4H-SiC, Mg(Si)-Si(C) pair, 4H polytype, charge +3, Cs symmetry by PBEsol at r²SCAN's lattice => average distance between the defect Si atom and 3 neighboring C atoms 1.845 Å